First-principles data

When the amorphous phase of Ir₄₈Ta₁₂N₄₀ (melt-quench model) is calculated with DFT (PBEsol) (remark: some light atoms bonded to each other; its elements have begun to separate, so it may depend on the cell's size; not fully relaxed; a learned potential made the glass), the density of states at the Fermi level is 0.56 states/(eV atom). We ran r2SCAN meta-GGA on an isolated [100] wire in vacuum, 0.82 nm in diameter, of platinum dialuminide (PtAl₂) [Fm3̄m] (18-atom Al₁₂Pt₆ repeat unit) and found that its density of states at the Fermi level is 0.331 states/(eV atom). When a freestanding (0001) thin film (t = 0.66 nm) of tantalum disilicide (TaSi₂) [P6₂22] (3-layer slab) is calculated with RPBE on rescaled r²SCAN geometries, the density of states at the Fermi level is 1.11 states/(eV atom). When a freestanding (110) thin film (t = 1.12 nm) of tungsten (W) [Im3̄m] (thickness: 5 atomic layers, adsorbate: H (ordered, top side only), coverage: 7 atoms/nm²) is calculated with PBEsol + non-self-consistent spin-orbit coupling on rescaled r²SCAN geometries, the density of states at the Fermi level (per atom of the conductor) is 0.664 states/(eV atom). We ran DFT (PBEsol) on amorphous Mo72Si18O10 (melt-quenched) (remark: a learned potential made the glass) and found that its density of states at the Fermi level is 0.66 states/(eV atom). When hafnium atoms randomly occupying aluminum lattice sites in nickel monoaluminide (NiAl) [Pm3̄m] (defect-to-lattice-site ratio 2.8:100, corresponding to 6% of the aluminum positions) is calculated with DFT (PBEsol), the density of states at the Fermi level is 0.38 states/(eV atom). We ran RPBE on rescaled r²SCAN geometries on a free-standing 3.07 nm thick (100) film of CoSi [P213] (56 atomic layers, both faces Co/Si-terminated and cut 1.32 Å above the next Co/Si layer) (remark: functionals differ widely on its moments) and found that its density of states at the Fermi level is 0.297 states/(eV atom). We ran PBEsol on rescaled r²SCAN geometries on a free-standing 1.05 nm thick (10-11) film of Re [P63/mmc] (10 atomic layers, both faces Re-terminated and cut 0.35 Å above the next layer) and found that its density of states at the Fermi level is 0.865 states/(eV atom). We ran r2SCAN meta-GGA on a freestanding (001) thin film (t = 2.14 nm) of Ru₂Al₃ [I4/mmm] (15 atomic planes, both surfaces ending in Al 1.26 Å above the adjacent Ru plane as cut) and found that its density of states at the Fermi level is 0.206 states/(eV atom). When an isolated [100] wire in vacuum, 1.02 nm in diameter, of triniobium aluminide (Nb₃Al) [Pm3̄n] (24-atom Al₆Nb₁₈ repeat unit) is calculated with r2SCAN meta-GGA (remark: magnetic here, unlike the bulk, perhaps spuriously), the density of states at the Fermi level is 0.706 states/(eV atom). We ran PBEsol on rescaled r²SCAN geometries on a freestanding (111) thin film (t = 2.97 nm) of tantalum carbide (TaC) [Fm3̄m] (23 atomic layers, symmetric Ta termination) and found that its density of states at the Fermi level is 0.356 states/(eV atom). We ran r2SCAN meta-GGA on an isolated [110] wire in vacuum, 2.05 nm in diameter, of gold (Au) [Fm3̄m] (55 atoms in one repeat length) and found that its density of states at the Fermi level is 0.269 states/(eV atom). When a free-standing 1.73 nm thick (100) film of NbAs [I41md] (10 atomic layers) is calculated with r2SCAN meta-GGA (remark: magnetic here, unlike the bulk, perhaps spuriously; functionals differ widely on its moments), the density of states at the Fermi level is 0.293 states/(eV atom). When a freestanding (112̄0) thin film (t = 1.13 nm) of molybdenum phosphide (MoP) [P6̄m2] (thickness: 7 atomic layers, adsorbate: N (ordered, top side only), coverage: 5.6 atoms/nm²) is calculated with r2SCAN meta-GGA (remark: magnetic here, unlike the bulk, perhaps spuriously; functionals differ widely on its moments), the density of states at the Fermi level (per atom of the conductor) is 0.517 states/(eV atom). We ran LDA on PBEsol geometries on randomly placed In atoms on Ta sites in Ta [Im-3m] (3.0 per 100 lattice sites) and found that its density of states at the Fermi level is 1.1 states/(eV atom). We ran DFT (PBEsol) on random vacancies on the Zr sublattice of Zr₄Al₃ [P6/mmm] (defect site fraction 6.2/100 overall, 11% on Zr sites, spin-polarized with FM initial guess) (remark: many defects may have changed form on relaxing; relaxed without spin) and found that its density of states at the Fermi level is 0.69 states/(eV atom). We ran DFT (PBEsol) on silver atoms randomly occupying aluminum lattice sites in aluminum (Al) [Fm3̄m] (defect-to-lattice-site ratio 2.9:100) and found that its density of states at the Fermi level is 0.41 states/(eV atom). When a freestanding (110) thin film (t = 1.3 nm) of scandium trialuminide (Al₃Sc) [Pm3̄m] (9 atomic layers thick, Al-terminated top and bottom, top side covered with 4.2 ordered N adatoms per nm²) is calculated with PBEsol on rescaled r²SCAN geometries, the density of states at the Fermi level (per atom of the conductor) is 0.402 states/(eV atom). When fluorine atoms randomly occupying carbon lattice sites in tungsten carbide (WC) [P6̄m2] (defect-to-lattice-site ratio 2.9:100, corresponding to 6% of the carbon positions) is calculated with r²SCAN on PBEsol geometries, the density of states at the Fermi level is 0.24 states/(eV atom). We ran PBEsol + non-self-consistent spin-orbit coupling on rescaled r²SCAN geometries on a free-standing 1.05 nm thick (11-20) film of Pd2Al3 [P-3m1] (5 atomic layers) and found that its density of states at the Fermi level is 0.330 states/(eV atom). We ran LDA on PBEsol geometries on phosphorus atoms randomly occupying aluminum lattice sites in copper dialuminide (CuAl₂) [I4/mcm] (defect-to-lattice-site ratio 6.2:100, corresponding to 9% of the aluminum positions) and found that its density of states at the Fermi level is 0.29 states/(eV atom). When chlorine atoms randomly occupying silicon lattice sites in nickel monosilicide (NiSi) [Pnma] (defect-to-lattice-site ratio 6.2:100, corresponding to 12% of the silicon positions) is calculated with r²SCAN on PBEsol geometries, the density of states at the Fermi level is 0.33 states/(eV atom). We ran LDA on PBEsol geometries on titanium atoms randomly occupying aluminum lattice sites in Al₂Ti [Cmmm] (defect site fraction 6.2/100 overall, 9% on Al sites, spin-polarized with FM initial guess) (remark: relaxed without spin) and found that its density of states at the Fermi level is 0.67 states/(eV atom). We ran DFT (PBEsol) on the amorphous phase of Ti₆₀Si₁₅O₂₅ (melt-quench model) (remark: a learned potential made the glass) and found that its density of states at the Fermi level is 0.71 states/(eV atom). We ran RPBE on rescaled r²SCAN geometries on an isolated [001] wire in vacuum, 0.58 nm in diameter, of hafnium disilicide (HfSi₂) [Cmcm] (6-atom Hf₂Si₄ repeat unit) (remark: a lower magnetic state may have been missed) and found that its density of states at the Fermi level is 0.800 states/(eV atom). When a freestanding (100) thin film (t = 0.8 nm) of purple plague (AuAl₂) [Fm3̄m] (5 atomic layers, symmetric Al termination) is calculated with PBEsol + non-self-consistent spin-orbit coupling on rescaled r²SCAN geometries, the density of states at the Fermi level is 0.565 states/(eV atom). When sulfur atoms randomly occupying ruthenium lattice sites in ruthenium (Ru) [P6₃/mmc] (defect-to-lattice-site ratio 12.0:100) is calculated with LDA on PBEsol geometries (remark: many defects may have changed form on relaxing), the density of states at the Fermi level is 0.86 states/(eV atom). We ran PBEsol on rescaled r²SCAN geometries on an isolated [0001] wire in vacuum, 0.82 nm in diameter, of Al₃Ir [P6₃/mmc] (27-atom Al₂₀Ir₇ repeat unit) (remark: partly reconstructed from the ideal cut) and found that its density of states at the Fermi level is 0.330 states/(eV atom). When the amorphous phase of Ta₇₂C₁₈N₁₀ (melt-quench model) is calculated with DFT (PBEsol) (remark: a learned potential made the glass), the density of states at the Fermi level is 0.53 states/(eV atom). We ran RPBE on rescaled r²SCAN geometries on an isolated [21̄1̄0] wire in vacuum, 0.81 nm in diameter, of ditantalum nitride (Ta₂N) [P3̄m1] (12-atom Ta₈N₄ repeat unit) and found that its density of states at the Fermi level is 0.732 states/(eV atom). When amorphous Ru72Ta18N10 (melt-quenched) is calculated with DFT (PBEsol) (remark: a learned potential made the glass), the density of states at the Fermi level is 0.84 states/(eV atom). We ran DFT (PBEsol) on a freestanding (111) thin film (t = 0.68 nm) of platinum (Pt) [Fm3̄m] (thickness: 3 atomic layers, adsorbate: H (ordered, top side only), coverage: 7.5 atoms/nm²) and found that its density of states at the Fermi level (per atom of the conductor) is 1.81 states/(eV atom).